{"compound": "interstitial H in non-crystalline In-Sn oxide of metal ratio In:Sn = 9:1", "system": "electron chemical potential at the CBM, ½H₂ as the reservoir", "method": "HISS", "remark": "a learned potential made the glass; not checked against measurements", "standard deviation across samples of the minimum formation energy over all sites, charge +1 [eV]": 0.24, "sample-to-sample spread (1σ) in the formation energy at the most stable site for charge -1, taking only the hydride form for charge -1 [eV]": 0.23}